[GGA-PBEsol] TiSiO₄ (titanium orthosilicate) [Cmmm, orthorhombic]: B0 = 257 GPa
[GGA-PBEsol] Ba₂CaTi₃O₉ [Cmmm, orthorhombic]: B0 = 183 GPa
[MACE-MPA-0 (machine-learned potential)] TaW₂Mo₃C₆ [P3m1, trigonal]: B0 = 400 GPa
[PET-OMat-S (machine-learned potential)] In₃GaAl₂N₆ [P3m1, trigonal]: B0 = 144 GPa
[CHGNet 0.3.0+D3(BJ) (machine-learned potential)] 1T-hafnium diselenide: B0 = 30 GPa
[MACE-MPA-0+D3(BJ) (machine-learned potential)] ordered Mg₀.₂₅Cd₀.₅Zn₀.₂₅Se [Cm, monoclinic]: B0 = 49 GPa
[PBEsol+D3] zinc-blende aluminium phosphide: B0 = 87 GPa; vs observed: bulk modulus 95 GPa
[GFN1-xTB (tight binding)] ordered AlP₀.₈As₀.₂ [I-4, tetragonal]: B0 = 70 GPa
[GGA-PBEsol] ScGaN2 [R-3m]: B0 = 218 GPa
[MACE-MPA-0 (machine-learned potential)] Cd₃MnS₄ [Pmm2, orthorhombic]: B0 = 52 GPa
[r2SCAN meta-GGA] VSiC₂ [P3m1, trigonal]: B0 = 218 GPa
[GGA-PBEsol] YPd2Si2 [I4/mmm], on the lattice of YNi2Si2: B0 = 255 GPa
[GGA-PBE] ordered Hf₀.₇₅Zr₀.₂₅O₂ [P1, triclinic]: B0 = 193 GPa
[GGA-PBEsol] tetragonal rutile stannic oxide: B0 = 191 GPa; vs observed: bulk modulus 212.3 GPa (rutile)
[rigid-ion Morse (force field)] Mg2Zn5O7 [R3m]: B0 = 142 GPa
[GFN1-xTB (tight binding)] TiSi₃C₄ [R3m, rhombohedral]: B0 = 191 GPa
[PET-OMat-S (machine-learned potential)] LiNd₂AgSb₄ [P-4m2, tetragonal]: B0 = 56 GPa
[PET-OMat-S (machine-learned potential)] HfMoN₂ [P-3m1, trigonal]: B0 = 274 GPa
[GGA-PBEsol] HfAgSn [P-62m]: B0 = 117 GPa
[GGA-PBEsol] In2AsSb [P-4m2]: B0 = 49 GPa
[MACE-MPA-0 (machine-learned potential)] Mn₆Zn₂CSe [P4/mmm, tetragonal]: B0 = 96 GPa
[PBE+D3(BJ)] ordered W₀.₅Mo₀.₅O₂ [P-6m2, hexagonal]: B0 = 107 GPa
[GGA-PBE] YTaO4 [Cmmm]: B0 = 172 GPa
[GGA-PBEsol] Au (gold) [Fm-3m, cubic]: B0 = 177 GPa; vs observed: bulk modulus 165 GPa (typical value)